DFT results

Q: What does DFT (r2SCAN) give for B on Ga's site next to Ca on Ga's site in wurtzite GaN [P63mc] (charge -1, Cs symmetry) (remark: the structure may be metastable in r2SCAN)?
A: The smallest bond length r(B–N) at the defect centre is 1.456 angstrom and the total magnetic moment (spin contribution) is 0 μ_B.